When the band of the Hf-N stretch of N bonded to two C and Hf (mixed with the rock of CH3 bonded to C; skeletal bend at N bonded to two C and Hf; 2 modes per cell) at the reacting site after the step Si-H* + Hf(NEtMe)4 → Si-Hf(NEtMe)3* + HNEtMe on H–Si(111) (one Si–H bond per surface Si) (supercell cross-section 1.2 nm²) is calculated with DFT (PBEsol) (remark: the product may have lower forms), the intensity-weighted average harmonic wavenumber is 568 cm⁻¹.